orthorhombic bismuth antimonide Bi3Sb (Pnma, No. 62) was studied in r2SCAN+D4, where its density equals 9.06 g/cm³, its energy above competing phases equals 33 meV/atom and its states at Fermi level equals 0.10 per eV per atom.